First-principles data

Formula	Space group	Case	Theory	Result
PdCo5	P-3m1	-	GGA-PBEsol	lattice constant a 2.529 Å; lattice constant c 24.31 Å; density 9.895 g/cm³; mean distance to the nearest neighbour 2.440 Å
HgZnO2	R3m	-	GGA-PBEsol	lattice constant a 3.330 Å; lattice constant c 17.80 Å; density 8.682 g/cm³; mean distance to the nearest neighbour 2.012 Å
Cr7Er3BC	P63/mmc	-	GGA-PBE	lattice constant a 5.178 Å; lattice constant c 14.51 Å
Ti2ScKO6	I-42m	under an applied pressure of 6 GPa	GGA-PBEsol	lattice constant a 5.224 Å; lattice constant c 7.754 Å; density 4.329 g/cm³; mean distance to the nearest neighbour 2.022 Å; shortest distance from O to its first shell of neighbours 1.938 Å; longest distance from O to its first shell of neighbours 2.117 Å
RuCo4Si10	Immm	-1.5% biaxial strain in the (001) plane	GGA-PBE	lattice constant a 3.750 Å; lattice constant b 5.419 Å; lattice constant c 19.34 Å; density 5.219 g/cm³; mean distance to the nearest neighbour 2.319 Å; shortest distance from Co to its first shell of neighbours 2.304 Å
KFe11O17	R3m	-	PBE+U	lattice constant a 6.004 Å; lattice constant c 36.31 Å
VHf3CN3	Amm2	ferromagnetic order	GGA-PBE	lattice constant a 3.169 Å; lattice constant b 8.990 Å; lattice constant c 6.319 Å; density 11.81 g/cm³; mean distance to the nearest neighbour 2.210 Å
Ga3InSe4	P3m1	(0001) in-plane biaxial strain of -1%	PBE+D3(BJ)	lattice constant a 3.798 Å; lattice constant c 16.17 Å; density 5.260 g/cm³; mean distance to the nearest neighbour 2.510 Å; shortest distance from Ga to its first shell of neighbours 2.452 Å; longest distance from Ga to its first shell of neighbours 2.611 Å
SrEuO2	P2/m	+1.2% uniaxial deformation along [001]	GGA-PBE	lattice constant a 6.284 Å; lattice constant b 3.613 Å; lattice constant c 8.988 Å; density 6.630 g/cm³; mean distance to the nearest neighbour 2.551 Å; shortest distance from O to its first shell of neighbours 2.533 Å
Sn2CoSi	Cmce	-	GGA-PBE	lattice constant a 16.49 Å; lattice constant b 5.982 Å; lattice constant c 5.993 Å
OsCr3Li2O8	R3m	-	PBE+U	lattice constant a 6.006 Å; lattice constant c 14.69 Å
TaNbC2	R-3m	at 1.5 GPa	GGA-PBEsol	lattice constant a 3.139 Å; lattice constant c 15.38 Å; density 11.31 g/cm³; mean distance to the nearest neighbour 2.214 Å; shortest distance from Ta to its first shell of neighbours 2.209 Å; longest distance from Ta to its first shell of neighbours 2.209 Å